Simulation summary

Formula & Theory & Remark & Result \\
\hline
amorphous 51HfO$_2$-38MgO-11SiO$_2$ (mol%) & r2SCAN & a learned potential made the glass & zero-frequency dielectric constant 13.850 \\
a-As$_{45}$S$_{34}$Se$_{21}$ & r2SCAN+rVV10 & a learned potential made the glass & harmonic vibrational heat capacity per unit mass at 500 K 0.396 J/(g K); harmonic vibrational heat capacity per unit mass at 600 K 0.399 J/(g K) \\
amorphous 69.6SnO$_2$-21.7WO$_3$-8.7Al$_2$O$_3$ (mol%) & r2SCAN+rVV10 & a learned potential made the glass & site-averaged Al Born charge 3.17 e; site-averaged O Born charge -1.99 e; site-averaged Sn Born charge 4.21 e; site-averaged W Born charge 5.31 e \\
amorphous 84Ta$_2$O$_5$-16Al$_2$O$_3$ (mol%) & r2SCAN+rVV10 & a learned potential made the glass; this method failed its lab check; its conductivities tend to be low & 100 K thermal conductivity by the Allen-Feldman (AF) method 0.346 W/(m·K); 150 K thermal conductivity by the Allen-Feldman (AF) method 0.463 W/(m·K); 200 K thermal conductivity by the Allen-Feldman (AF) method 0.547 W/(m·K); 250 K thermal conductivity by the Allen-Feldman (AF) method 0.609 W/(m·K); 400 K thermal conductivity by the Allen-Feldman (AF) method 0.720 W/(m·K); 500 K thermal conductivity by the Allen-Feldman (AF) method 0.758 W/(m·K) \\